Q: What does optB88-vdW//rev-vdW-DF2 give for a layer of atomic oxygen adsorbed on the silicon-terminated (10-11) face of hexagonal MoSi₂ (1.07 nm² surface supercell) (remark: not checked against measurements; lies above a mixture of thinner and denser layers in rev-vdW-DF2)?
A: The average formation energy per adsorbate at a coverage of 3.7 nm⁻², relative to gas-phase O₂ is -3.62 eV and the average formation energy per adsorbate at a coverage of 9.4 nm⁻², relative to gas-phase O₂ is -3.74 eV.

Q: What does r2SCAN meta-GGA give for an O atom (bonded to 1 In, 1 Ga and 1 Zn; 3.03 Å from the defect) at interstitial H (charge -1; as H on metal; nearest metals Ga at 1.6 Å, In at 2.6 Å, Zn at 2.7 Å, In at 3.4 Å and Ga at 3.6 Å) in amorphous InGaZnO4 of low density (4.75 g/cm³) (remark: not checked against measurements; a learned potential made the glass; usually not the lowest form at this charge; without the cell's charged background, about 0.2 eV higher per unit of positive charge; with the core hole its sign may differ)?
A: The initial-state chemical shift of the O 1s binding energy from its mean in the defect-free film is -0.31 eV and the ΔEB(O 1s, initial state) with respect to the same site in the defect-free cell is 0.01 eV.

Q: What does r2SCAN meta-GGA give for the Sb_C defect in cubic diamond (carbon) (charge state +1) (remark: such values missed their lab check)?
A: The initial-state chemical shift of the C 1s binding energy with respect to the defect-free host, averaged over 4 atoms located 1.9 Å from the center of the defect is 0.38 eV and the initial-state chemical shift of the C 1s binding energy with respect to the defect-free host, averaged over 12 atoms located 2.6 Å from the center of the defect is 1.05 eV.

Task: estimate the r²SCAN+rVV10//rev-vdW-DF2 result for the reaction Ni(cyclo[C(CHCH3)CHCHCHCH])(EtCp)* → Ni(EtCp)* + cyclo[C(CHCH3)CHCHCHCH]* on Al/Ni-terminated NiAl(110) (remark: the same calculation in rev-vdW-DF2 missed its lab check; no saddle, as the path falls straight to the products).
Answer: activation energy along the proposed path, from the adsorbed reactant 0.26 eV

Task: estimate the DFT-LDA result for tetragonal (P42/nmc) ZrO2 with Ge on 12.5% of the cation sites (stress-free, one quasi-random Zr28Ge4O64 cell) (remark: the same calculation in r2SCAN+rVV10 missed its lab check; the monoclinic phase is strongly distorted; the tetragonal cell is distorted, and is tetragonal only on average).
Answer: E − E_mono -23.1 meV per formula unit

Q: What does r²SCAN+rVV10 give for an F atom (bonded to Al of the surface) of reacted WF6 (split into F5W (on Al) and F (on Al)) on Al(111) (clean surface) (adsorbed at an areal density of 0.91/nm²) (remark: other products may be lower)?
A: The F(adsorbate)-Al(surface) bond distance is 1.68 angstrom and the vertical position with respect to the top non-H surface atom prior to adsorption is 2.0 angstrom.

Q: What does RPBE give for the Nᵢ defect in Al₃Lu (Pm-3m) (remark: not checked against measurements)?
A: The formation energy relative to the most stable N site in the extreme Al-rich limit, where a native defect has zero formation energy is 0.21 eV, the formation energy relative to the most stable N site in the extreme Lu-rich limit, where a native defect has zero formation energy is 0.03 eV and the ΔEf relative to the most stable N site (midpoint chemical potentials) is 0.00 eV.

Task: estimate the r²SCAN+SOC + Boltzmann transport with a constant mean free path result for Al₃Ir (P6₃/mmc) (geometry optimized at the r²SCAN level) (remark: the same calculation in r2SCAN missed its lab check; a component's sign depends on the scattering that is assumed).
Answer: ordinary RH (B ∥ a, B → 0, 295 K) -2.40 ×10⁻¹⁰ m³/C, normal Hall coefficient at 295 K in a weak magnetic field parallel to c (negative for n-type conduction) 11.0 ×10⁻¹⁰ m³/C and ordinary RH at 295 K (low-field limit, directional average, negative if electron-like) 2.06 ×10⁻¹⁰ m³/C

Task: estimate the r²SCAN+rVV10//rev-vdW-DF2 result for the reaction CH2NH* → CHNH* + H* on Mo(110) (remark: not checked against measurements).
Answer: energy of reaction with all species adsorbed separately -0.72 eV

Task: estimate the ωB97M-V without VV10//ωB97X-D3(BJ) result for gaseous SeHEt (name: ethylhydridoselenium) (remark: not checked against measurements).
Answer: average static electronic dipole polarizability 8.38 Å3

Task: estimate the r2SCAN meta-GGA result for P42/nmc-phase HfO₂ whose cation sites are 6.25% Sc and whose O sites are 1.56% vacant, the vacancies compensating the dopant (+2% biaxial strain relative to the polar phase's (111) plane, lowest-energy orientation for this phase, one Hf₃₀Sc₂O₆₃ SQS cell) (remark: not checked against measurements; the tetragonal cell is distorted, and is tetragonal only on average).
Answer: average ion-clamped dielectric constant ε∞ 4.63

Task: estimate the transition-state theory on r²SCAN+rVV10 result for Si3H8 adsorbed on methylated amorphous SiO2 (a model of SiOCH), with 2.8 Si-CH3 and 1.4 OH per nm² (1.45 nm² cell, gas at 10 Pa) (remark: not checked against measurements; one patch of a glass that a learned potential made; the slab may have a lower form).
Answer: log10(θ) at adsorption-desorption equilibrium for the intact molecule, 250 °C, reactions ignored -8.8

Task: estimate the HSE06 on r²SCAN geometries result for a Zn atom (with a share of the trapped electrons; neighbours O at 1.92, 2.00 and 2.18 Å; nearest metal Ga at 2.34 Å; 4.05 Å from the defect) at interstitial H (charge -1; as a hydroxyl; nearest metals Ga at 2.4 Å, In at 2.7 Å, In at 2.7 Å, In at 2.8 Å and In at 2.8 Å) in amorphous phase of In-Ga-Zn-O with 2:1:1 cation stoichiometry (remark: such values missed their lab check; a learned potential made the glass; metals trap two of the electrons, and in HSE06 such forms are almost never as stable as charge +1; the sign means little, as η is near 1).
Answer: C_Q(⁶⁷Zn) -27.3 MHz and ηQ 0.95

Q: What does LAK on r²SCAN geometries give for an O atom (bonded to 2 In, 1 Ga and 1 Zn; 2.76 Å from the defect) at interstitial H (charge -1; as H on metal; nearest metals Zn at 1.7 Å, Ga at 1.9 Å, Zn at 2.6 Å, Ga at 2.9 Å and In at 3.0 Å) in amorphous phase of In-Ga-Zn-O with 1:2:1 cation stoichiometry (remark: such values missed their lab check; a learned potential made the glass; usually not the lowest form at this charge; includes a lasting rearrangement of the glass)?
A: The ¹⁷O quadrupolar coupling constant C_Q is -1.92 MHz.

Q: What does HSE06 on r²SCAN geometries give for an O atom (bonded to 1 In and 3 Zn; 3.44 Å from the defect) at interstitial H (charge +1; as a hydroxyl; nearest metals Zn at 2.5 Å, Zn at 2.5 Å, Zn at 2.6 Å, Zn at 2.7 Å and Ga at 3.2 Å) in amorphous phase of In-Ga-Zn-O with 1:1:4 cation stoichiometry (remark: such values missed their lab check; a learned potential made the glass; the sign means little, as η is near 1)?
A: The ¹⁷O quadrupolar coupling constant C_Q is 2.78 MHz.

Task: estimate the rev-vdW-DF2//r²SCAN+rVV10 result for the reaction MoO2Cl2 → MoO2Cl* + Cl* at a full inhibitor layer of butanethiol (bound by BuSH → C4H9S* + ½ H2; 6.1 per nm²), less one molecule per cell, on bare Cu(111) slab (1.48 nm² surface unit cell) (remark: not checked against measurements; from a constrained structure, not a true saddle; the inhibitors move aside, over an unknown barrier; the top may be a constrained point on the way into the layer).
Answer: ΔE‡ relative to the separated reactants -0.47 eV and transition-state destabilization by the inhibitor (positive if raised), inhibited minus uninhibited surface at their respective best sites 0.29 eV

Task: estimate the HSE06 hybrid DFT result for monoclinic (P21/c) ZrO2 with In on 3.12% of the cation sites and Ta on 3.12% of the cation sites (stress-free, one quasi-random Zr30InTaO64 cell).
Answer: ⟨ε^S⟩, static relative permittivity 19.4, smallest eigenvalue of the static εr tensor at zero strain change 16.3, intermediate principal static dielectric constant at constant strain 20.1 and highest principal static k value at fixed strain 21.9

Q: What does r²SCAN+rVV10 give for a slab model of the tetragonal HfO₂ (101) surface (P42/nmc, free-standing, 6 cation layers) (Nd in the cation layer nearest the surface, 2 Nd-for-Hf substitution and 1 missing O per 45 Å² cell, nothing adsorbed, axes of the 3.6 × 3.6 × 5.2 Å cell) (remark: not checked against measurements; the doped film is only metastable)?
A: The average effective coordination number of Nd is 6.45, the average Nd bond length is 2.399 angstrom, the average net Bader charge per Nd atom is 2.17 e, the Nd–Nd nearest-neighbour separation is 3.53 angstrom, the shortest Nd–V_O distance is 4.08 angstrom and the avg. bond-vector change (far from dopants) is 0.02 angstrom.

Q: What does harmonic transition-state theory on rev-vdW-DF2 give for the reaction CH3OH* → CH3O* + H* on Al/Rh-terminated RhAl(110) (remark: this method missed its lab check on barriers)?
A: The log10 of the forward rate constant in s⁻¹ at 200 °C is 9.2, the log10 of the forward rate constant in s⁻¹ at 300 °C is 9.8, the log10 of the forward rate constant in s⁻¹ at 400 °C is 10.2, the log10 of the reverse rate constant in s⁻¹ at 300 °C, per site at unit coverages is 3.2 and the base-10 logarithm of the reactive sticking coefficient at 300 °C is -0.6.

Task: estimate the PBE0-D3(BJ) result for the gas-phase reaction AlH2(SMe) → AlH2 + SMe (remark: not checked against measurements).
Answer: bond dissociation enthalpy, ΔH_298 367.4 kJ mol⁻¹ and ΔrS(298 K, 1 bar) 150 J/(mol K)

Q: What does optB88-vdW//r²SCAN+rVV10 give for the reaction Ru(dmbd)(CO)3 → Ru(dmbd)(CO)2* + CO* (Ru(dmbd)(CO)3 = tricarbonyl(2,3-dimethylbutadiene)ruthenium) at a full inhibitor layer of (dimethylamino)trimethylsilane (bound by SiMe3(NMe2) → SiC5H14N* + ½ H2; 1.9 per nm²), less one molecule per cell, on bare Ru(0001) slab (1.57 nm² surface unit cell) (remark: not checked against measurements; from a constrained structure, not a true saddle)?
A: The ΔE‡ relative to the separated reactants is -3.44 eV and the ETS − EIS, with the adsorbed state as initial state (IS) is 0.11 eV.

Q: What does harmonic transition-state theory on rev-vdW-DF2 give for Al(CH₃)* + H* → Al* + CH₄* on the Al-terminated Al₃Ta(110) surface (remark: this method missed its lab check on barriers)?
A: The log10 of the reverse rate constant in s⁻¹ at 300 °C, per site at unit coverages is -5.4.

Q: What does DFT-LDA give for Lu-substituted wurtzite GaN (50% cation-site substitution) (cell and ions relaxed to zero stress, single Ga₂₄Lu₂₄N₄₈ SQS cell) (remark: not checked against measurements)?
A: The static dielectric constant in the c-plane, strain-clamped is 11.08 and the ε33^S (static) is 14.82.

Q: What does r²SCAN+SOC give for Lu₅Pt₃ (P6₃/mcm) (geometry optimized at the r²SCAN level)?
A: The specific Sharvin conductance, (0001) plane is 0.421 ×10¹⁵ S/m², the specific Sharvin conductance, (10-10) plane is 0.291 ×10¹⁵ S/m², the specific Sharvin conductance, (11-20) plane is 0.294 ×10¹⁵ S/m² and the specific Sharvin conductance, (10-11) plane is 0.374 ×10¹⁵ S/m².